Formula & Space group & Method & Remark & Mean electron mass [m_e] \\
\hline
Ir$_{3}$Rb$_{2}$CsTe$_{6}$ & Cm, No. 8 & r2SCAN-L & doubtful & 0.30 \\
Ga$_{3}$SeS$_{2}$ & P$\bar{1}$, No. 2 & rev-vdW-DF2 & - & 0.16 \\
Mg4Zn2S4TeSe & Cm & LDA & - & 0.18 \\
VPbAsO$_{6}$ & P312, No. 149 & TASK & doubtful & 1.54 \\
Nb$_{2}$GaLuO$_{8}$ & Cm, No. 8 & EV93 & - & 1.38 \\
Cd6HgSe3Te4 & R3m & HSE06 & - & 0.08 \\
ZrLi$_{2}$Na$_{2}$O$_{4}$ & C2/m, No. 12 & TASK & doubtful & 1.43 \\
Al$_{3}$PAsSb & Imm2, No. 44 & r2SCAN & doubtful & 0.34 \\
Zn$_{4}$SSe$_{2}$Te & P$\bar{4}$m2, No. 115 & r2SCAN & - & 0.13 \\
GaNbO4 & I41md & AM05 & - & 1.06 \\
Ge6S2Te3Se & Cm & PBEsol & - & 0.17 \\
Cd$_{2}$ZnMgTe$_{2}$Se$_{2}$ & Cm, No. 8 & LAK & - & 0.15 \\
Cd2Mg3ZnTe6 & P1 & LDA & - & 0.11 \\
Bi4Te3S3 & Pmn21 & rVV10 & - & 0.30 \\
RbMg$_{4}$SbBi$_{2}$ & P4/mmm, No. 123 & HLE17 & - & 0.30 \\
Rb$_{2}$CsAs & Fm$\bar{3}$m, No. 225 & WC & - & 0.11 \\